Compound & Symmetry & System & Theory & Result \\
\hline
C$_{4}$H$_{9}$NO$_{4}$Se & No. 7 & +1.6% biaxial strain in the (001) plane & r2SCAN+D3(BJ) & hole effective mass m$_{h}$* harmonically averaged over directions 2.434 m0; E$_{strain}$ 0.338 meV/atom; ⟨σ$_{∥}$⟩ (tension positive) 0.322 GPa \\
BaNb$_{5}$O$_{8}$ & No. 83 & +0.75% biaxial strain in the (001) plane & PBEsol & theoretical band-gap energy 0.00 eV \\